crystal & space group & case & functional & remark & result \\
\hline
Hf-for-Ti substitution in amorphous Ti$_{35}$Al$_{15}$N$_{50}$ & - & site-averaged & DFT-r2SCAN & not checked against measurements; a learned potential made the glass; some hops don't start from their lowest state; only 2 sites gave a value; sites were chosen for an easy hop of the host's atom & E$_{bind}$ to an adjacent Ti vacancy (> 0 for attraction) 0.17 eV; Q − Q$_{self}$ for the vacancy hop, with Ti as the self-diffusing atom (barrier difference less binding) -0.48 eV \\
amorphous oxide of In and Ga in the atomic ratio 2:1 & - & O atom (neighbours Ga at 1.89 Å (which has 4 O), Ga at 1.93 Å (4 O), In at 2.17 Å (5 O), In at 2.56 Å (5 O); 1.69 Å from the defect) at an O vacancy (charge +2; the missing O was bonded to 3 In and 1 Ga; nearest metals In at 2.1 Å, Ga at 2.1 Å, In at 2.4 Å, In at 2.7 Å and Ga at 3.1 Å), broadening width 1 eV, energies corrected to reproduce the experimental peak in ZnO & r²SCAN with half a core hole & such values missed their lab check; a learned potential made the glass & leading-edge position of the O K-edge XAS at σ$_{abs}$ = 0.25 Mb 532.45 eV; centre of gravity of the oxygen K-edge X-ray absorption spectrum over 528–548 eV 538.81 eV; energy position of peak 1 of 3 in the O K-edge X-ray absorption near-edge structure 534.9 eV; hν at the 2nd of 3 O K-edge absorption maxima 536.7 eV; oxygen K-edge NEXAFS peak position (3rd peak out of 3) 546.0 eV \\
gaseous HfI(NMe2)3 & - & name: tris(dimethylamido)iodohafnium & binary-encounter-Bethe (BEB) theory on G0W0 levels//ωB97X-D3(BJ) & not checked against measurements & total electron ionization cross section at 70 eV 36.5 Å²; total electron ionization cross section at 100 eV 35.0 Å²; total electron ionization cross section at 200 eV 27.2 Å²; total electron ionization cross section at 500 eV 15.7 Å²; total electron ionization cross section at 1000 eV 9.46 Å² \\
Si-terminated TaSi$_{2}$(10-12) with subsurface interstitial N & - & 9.8 N/nm² adlayer (10 per cell), weakest-bound atom placed in its most stable position 2.15 to 4.3 Å beneath the surface, all others adsorbed & rev-vdW-DF2 & the layer reconstructs the surface, and other reconstructions may be lower & N vibrational frequency (lowest of three modes, frozen lattice) 226 1/cm; middle of three vibrational eigenfrequencies with only the N atom free to move 593 1/cm; largest of the three nitrogen vibration frequencies in the rigid-lattice approximation 724 1/cm \\
Mo3Si & Pm-3n & N migration by the interstitial mechanism & r²SCAN + harmonic transition-state theory & not checked against measurements & common logarithm of the diffusion constant in m² s⁻¹ at 100 °C -16.8; common logarithm of the diffusion constant in m² s⁻¹ at 400 °C -12.3; common logarithm of the diffusion constant in m² s⁻¹ at 800 °C -10.3; Arrhenius activation energy E$_{a}$ of diffusion at 400 °C 0.74 eV; log10 D$_{0}$ (D$_{0}$ in m²/s, T = 400 °C) -6.8 \\
a-In–Ga–Zn–O with cation ratio In:Ga:Zn = 1:4:1 & - & O atom (bonded to 1 Ga and 3 Zn; to 1 Ga and 2 Zn without the defect; 2.59 Å from the defect) at an O vacancy holding two H (charge 0; as two H on metals; the missing O was bonded to 1 In, 1 Ga and 1 Zn; nearest metals Zn at 2.1 Å, Ga at 2.2 Å, In at 2.6 Å, Ga at 2.8 Å and Zn at 3.1 Å) & DFT-r2SCAN & not checked against measurements; a learned potential made the glass; with the core hole its sign may differ & O 1s binding energy shift without final-state effects, relative to the O average in the defect-free film 0.29 eV; initial-state O 1s core-level binding energy shift relative to the same atom in the defect-free structure 0.36 eV \\
hydroxylated monoclinic ZrO$_{2}$(-111) surface (4.5 bridging OH/nm²) & - & O atom (in C4H13HfN2O; bonded to H and Hf, and to Zr of the surface) of the adsorbed product of the step O-Hf(NMe2)3* + H2O → O-Hf(NMe2)2(OH)* + HNMe2 (earlier: Hf(NMe2)4 binds at O-H and loses NMe2 as HNMe2), adsorbate coverage of 0.75 per nm² & HSE06 ΔSCF on r²SCAN+rVV10 geometries & its lab check passed, but had no case like this; the product may have lower forms & BE(O 1s) relative to E$_{vac}$ of the surface prior to adsorption (single-line experimental calibration) 536.86 eV; O 1s core-level shift with respect to the substrate line 2.23 eV \\
vacancy on the Ga site near the interface of SiO$_{2}$ and GaN (1-100) & - & 3.4 Å from interface 2 on the GaN side, site with 4 N neighbors & DFT-HSE06 & one site in one model; the defect moves or rebonds away from this site; this method missed its lab check & (+2/0) charge transition level above the a-SiO$_{2}$ VBM 2.20 eV; trap depth below the conduction band of amorphous SiO$_{2}$, +2/0 transition 5.28 eV \\
ZnInGaO$_{4}$ & R3m, #160 & B at an interstitial site ($\mathrm{B_{i}}$), ordered host, 1×10²⁰ defects per cm³ in charge state +3, excluding free-carrier scattering & PBEsol (partly with r²SCAN force constants) + T-matrix and Boltzmann transport & the same calculation in r2SCAN missed its lab check on dopants that give free carriers; the defect's scattering is probably a little low; the real, disordered material conducts heat much less well & mean inverse phonon lifetime at 0.5 THz from defect-induced force-constant changes alone 0.33 ns⁻¹; mean inverse phonon lifetime at 1 THz from defect-induced force-constant changes alone 8.4 ns⁻¹; mean inverse phonon lifetime at 1.5 THz from defect-induced force-constant changes alone 97 ns⁻¹; mean inverse phonon lifetime at 2 THz from defect-induced force-constant changes alone 200 ns⁻¹; mean inverse phonon lifetime at 3 THz from defect-induced force-constant changes alone 120 ns⁻¹; mean inverse phonon lifetime at 4 THz from defect-induced force-constant changes alone 120 ns⁻¹ \\
orthorhombic Hf$_{0.5}$Zr$_{0.5}$O$_{2}$ slab between the (111) surfaces of two TiN electrodes, with a further 5.6 O atoms per square nanometre & - & Ti atom (bonded to 3 N at 2.03 to 2.08 Å, 1 O at 2.37 Å and 1 Si at 2.54 Å; bonded to the added Si; in the electrode's outer plane that the polarization points towards) at Si on Hf's site (2.0 Å into the orthorhombic Hf0.5Zr0.5O2 from the electrode's outer plane that the polarization points towards) in a stack & PBEsol ΔSCF on r²SCAN geometries & atoms' shifts narrowly missed their lab check; one small model of the interface; the oxide has a head-to-head domain wall; includes a wider rearrangement of the stack; atoms move off their sites & E$_{B}$(Ti 2p, with defect) − E$_{B}$(Ti 2p, same atom without defect) -0.52 eV; Ti 2p ΔBE, initial-state part (with defect minus without, same atom) -0.69 eV; Ti 2p ΔBE, final-state part (with defect minus without, same atom) 0.17 eV \\
C2/m β-Ga$_{2}$O$_{3}$ as a free-standing (100) film of 6 cation layers & - & indexed on a 12.2 × 3.0 × 5.8 Å cell, 2×1 cell, bare, doped with 1 Sn for Ga and 1 N for O per 35 Å² cell, dopants in the middle layers & one-shot HSE06 on r²SCAN+rVV10 orbitals and geometries & not checked against measurements; the k-mesh can miss a band edge & ionization energy of the surface with the higher vacuum level 7.84 eV; lower of the two faces' vacuum levels minus the valence band edge energy 7.68 eV; electron affinity (EA) at the higher-vacuum-level face 4.27 eV; χ (surface with lower E$_{vac}$) 4.10 eV; calculated band gap (counting any surface states) 3.58 eV \\
rutile GeO$_{2}$ & P4$_{2}$/mnm, #136 & Ge-site Ni ($\mathrm{Ni_{Ge}}$), charge -1, spin 1/2, about D2h symmetry, nucleus: O with 3 Ge at 1.86 to 1.89 Å, 4.38 Å from the atom with the most spin, mean of 2 alike & DFT-HSE06 & - & ¹⁷O A$_{iso}$ -9.17 MHz; ¹⁷O anisotropic HFCC A$_{aniso}$ (A∥ = A$_{iso}$ + 2A_aniso) -1.13 MHz; ¹⁷O C$_{Q}$ 7.80 MHz; EFG asymmetry parameter η 0.12; net unpaired spin inside the atomic Voronoi polyhedron 0.006 electrons; s-orbital spin population in the atom's PAW sphere 0.001 electrons \\